{"compound": "Ca3BN3", "space_group": "P4/mmm", "method": "MACE-MPA-0 (machine-learned potential)", "remark": "without LO-TO splitting", "top zone-centre optical mode [1/cm]": 1707}
{"compound": "Pb3SnSeTe3", "space_group": "P4/mmm", "system": "+2% biaxial strain in the (001) plane", "method": "LDA", "computed Eg [eV]": 0.00}
{"compound": "Ni2LaPC", "space_group": "Cmcm", "system": "at the lattice parameters of LaNi2PN", "method": "HISS+SOC", "density of states within about 0.2 eV of the Fermi energy [states/eV per atom]": 0.400}
{"compound": "ScYRb2Se4", "space_group": "P2/m", "system": "uniaxial [001] strain of +2.4%", "method": "PET-OMAD-S (machine-learned potential)", "energy relative to the unstrained structure [meV/atom]": 2.968, "uniaxial stress (tension positive) [GPa]": 1.390}
{"compound": "La2Ag6AlGa3", "space_group": "P-6m2", "system": "on the lattice of Sr2Ag6AlGa3", "method": "PBEsol", "lowest q = 0 optical phonon frequency ν_opt (minus sign if imaginary) [1/cm]": 44.96}
{"compound": "MnP-type RhAs", "method": "optB88-vdW", "enthalpy of formation [eV/atom]": -0.37}
{"compound": "InSnCu4", "space_group": "F-43m", "system": "on the lattice of InNbCu4", "method": "HSE06", "remark": "without LO-TO splitting", "top zone-centre optical mode [1/cm]": 307}
{"compound": "HfSrO3", "space_group": "Cmcm", "system": "+3% biaxial strain in (010), no Poisson relaxation", "method": "r2SCAN+D3(BJ)", "average high-frequency dielectric constant": 4.068, "direction-averaged n(0)": 2.017}
{"compound": "Ga3GeCN3", "space_group": "Pm", "system": "at the lattice parameters of Ga3SiCN3", "method": "r2SCAN+D3(BJ)-ATM", "lowest q = 0 optical phonon frequency ν_opt (minus sign if imaginary) [1/cm]": 140.6, "average high-frequency dielectric constant": 5.709, "direction-averaged n(0)": 2.389}
{"compound": "MgPt2CaSr", "space_group": "Imm2", "method": "PBEsol", "density of states within about 0.2 eV of the Fermi energy [states/eV per atom]": 0.418, "G_VRH [GPa]": 32.23, "VRH-averaged elastic modulus E [GPa]": 83.87, "VRH Poisson's ratio": 0.301, "longitudinal wave speed cL in a polycrystal [km s⁻¹]": 3.784, "vt (polycrystal) [km s⁻¹]": 2.019}
{"compound": "SnW2S3Se3", "space_group": "Cm", "system": "+1.6% biaxial strain in (001), no Poisson relaxation", "method": "TASK", "computed lowest direct band-gap energy E_dir [eV]": 0.537}
{"compound": "Ta3Se", "space_group": "Pm-3n", "method": "LDA", "remark": "without LO-TO splitting", "top zone-centre optical mode [1/cm]": 253}